First-principles data

Ni2Cu4Al9 intermetallic (P-3m1), substitutional Co impurity at the Ni site, 1 in 6
functional: r²SCAN
substitution energy E_sub: 0.1 eV

lanthanum stannate (Fd-3m), substitutional Sc impurity at the Sn site, 1 in 8
functional: PBEsol
substitution energy E_sub: -2.4 eV

Mo3ReS6Te2 (P1), substitutional Cl impurity at the S site (site 6 of 6), 1 in 12
functional: vdW-DF-cx
remark: doubtful: it includes the strain energy of another functional's geometry
substitution energy E_sub: 0.7 eV

copper zinc indium sulfide (Cu2ZnIn2S5) (P1), substitutional Hg impurity at the In site (site 1 of 2), 1 in 8
functional: HSE06
substitution energy E_sub: 2.1 eV